Simulation summary

Compound	Space group	Functional	Average layer spacing d$_{avg}$ [Å]
HfTaS3Se	Pm	r2SCAN+D3(BJ)	6.002